{"formula": "Cd3ZnS2Se2", "sg": "R3m", "case": "+3% biaxial strain in the (11-20) plane", "xc": "Stillinger-Weber (force field)", "volume [Å³ per atom]": 25.7}
{"formula": "rhombohedral Ga2PCl", "sg": "R-3m", "xc": "r²SCAN", "density of states within about 0.2 eV of the Fermi level [states/eV per atom]": 0.313, "mean Fermi velocity [10⁵ m/s]": 7.133}